compound  space group  case  method  surface energy [J/m²]
ZrTiN2  R-3m  (11-20) surface, 4.7 Å film  r2SCAN  2.90